Calculated properties

MACE-MPA-0 (machine-learned potential) gives InAu$_6$Ge [Fmmm, orthorhombic] a volume of 19.1 Å³ per atom.

PET-MAD-S 1.6 (machine-learned potential) gives InGaZnO4 [R3m] (+1% biaxial strain in the (10-10) plane) an energy relative to the unstrained cell of 1.850 meV/atom and a mean in-plane stress, positive in tension of 2.506 GPa.